| formula | system | theory | remark | Mo-Cl separation at the saddle point for the dissociating bond [Å] | imaginary frequency of the transition state (magnitude, rigid slab) [1/cm] | q$_{Bader}$(ads) at the TS [e] | E$_{ZPE}$(TS) − E$_{ZPE}$(IS) [eV] |
|---|---|---|---|---|---|---|---|
| MoO$_{2}$Cl(ad) → MoO$_{2}$(ad) + Cl(ad) on β-Mo$_{2}$N(001) (Mo/N-terminated) | - | rev-vdW-DF2 | - | 2.46 | 84 | -1.21 | -0.03 |
| the reaction MoCl* → Mo* + Cl* on Mo(110) precovered with 14.3 Si per nm² | 1.12 nm² cell | rev-vdW-DF2 | the barrier may be too high, as the path starts above the reactants' lowest state; the surface itself rearranges | 2.98 | 23 | -0.46 | -0.01 |
| elementary step *MoOCl$_{3}$ → *MoOCl$_{2}$ + *Cl on tetragonal-phase MoSi$_{2}$(110) with mixed Mo/Si termination | - | rev-vdW-DF2 | - | 3.37 | 71 | -1.46 | -0.02 |